According to r²SCAN, Hf3Co2Cu in Cmmm has a formation energy of -0.30 eV per atom.